DFT results

When the decomposition of surface-bound AlH(CH3) to surface-bound AlH and CH3 on aluminum-terminated Al3Ta(110) is calculated with rev-vdW-DF2, the Al-C separation at the saddle point for the dissociating bond is 2.61 Å, the imaginary frequency of the transition state (magnitude, rigid slab) is 73 cm^-1, the Bader charge on the adsorbate in the transition state (net) is -0.87 e and the zero-point energy correction to the forward activation energy is -0.04 eV.
When Al(CH3CH(CH2)CH3)2(Me-amd)* → Al(CH3CH(CH2)CH3)(Me-amd)* + CH3CH(CH2)CH3* on the Al/Rh-terminated RhAl(110) surface (Me-amd: N,N'-dimethylacetamidinate) is calculated with rev-vdW-DF2, the Al-C separation at the saddle point for the dissociating bond is 2.90 Å, the imaginary frequency of the transition state (magnitude, rigid slab) is 91 cm^-1, the Bader charge on the adsorbate in the transition state (net) is -0.18 e and the zero-point energy correction to the forward activation energy is -0.02 eV.
When the reaction Al(CH3CH(CH2)CH3)(hfac)* → Al(hfac)* + CH3CH(CH2)CH3* on Al-terminated θ-CuAl2(001) (hfac: hexafluoroacetylacetonate) is calculated with rev-vdW-DF2, the Al-C separation at the saddle point for the dissociating bond is 3.19 Å, the imaginary frequency of the transition state (magnitude, rigid slab) is 11 cm^-1, the Bader charge on the adsorbate in the transition state (net) is -2.21 e and the zero-point energy correction to the forward activation energy is -0.05 eV.
We ran rev-vdW-DF2 on the reaction Al(CH3)2(Cp)* → Al(CH3)(Cp)* + CH3* on Al/Ni-terminated NiAl(110) and found that its Al-C separation at the saddle point for the dissociating bond is 2.62 Å, its imaginary frequency of the transition state (magnitude, rigid slab) is 100 cm^-1, its Bader charge on the adsorbate in the transition state (net) is -0.15 e and its zero-point energy correction to the forward activation energy is 0.02 eV.
When the reaction Al(C2H5)2(MeCp)* → Al(C2H5)(MeCp)* + C2H5* on Al/Sc-terminated Al3Sc(111) is calculated with rev-vdW-DF2, the Al-C separation at the saddle point for the dissociating bond is 2.46 Å, the imaginary frequency of the transition state (magnitude, rigid slab) is 80 cm^-1 and the zero-point energy correction to the forward activation energy is -0.01 eV.
We ran rev-vdW-DF2 on the reaction of adsorbed Al(CH3CH(CH2)CH3) with adsorbed H to form adsorbed Al and adsorbed CH3CH(CH3)CH3 on the Al/Co-terminated CoAl(110) surface and found that its Al-C separation at the saddle point for the dissociating bond is 2.21 Å, its TS C···H distance (bond formation) is 1.43 Å, its imaginary frequency of the transition state (magnitude, rigid slab) is 1245 cm^-1, its Bader charge on the adsorbate in the transition state (net) is 0.75 e and its zero-point energy correction to the forward activation energy is -0.03 eV.
When Al(CH3)3F(ads) → Al(CH3)2F(ads) + CH3(ads) on γ-TiAl(110) with Al termination is calculated with rev-vdW-DF2, the Al-C separation at the saddle point for the dissociating bond is 2.45 Å, the imaginary frequency of the transition state (magnitude, rigid slab) is 48 cm^-1, the Bader charge on the adsorbate in the transition state (net) is -1.03 e and the zero-point energy correction to the forward activation energy is 0.02 eV.